First-principles data

compound	symmetry	system	theory	largest lasting moment of a d shell in the paramagnet [μB]	largest instantaneous moment of a d shell [μB]
Mn3NbZn8	P3m1	at 10 GPa	PBEsol+DMFT	3.397	3.543